Calculated properties

Calculations on Ca4Ga5As in P2_1/m with r²SCAN yield a density of 4.27 g/cm³, an energy above competing phases of 37 meV/atom, a cohesive energy of 3.30 eV/atom and a states at Fermi level of 0.08 per eV per atom. Calculations on LaV3Sb4 in Cm with r²SCAN yield a shear modulus of 51 GPa and a Young's modulus of 122 GPa.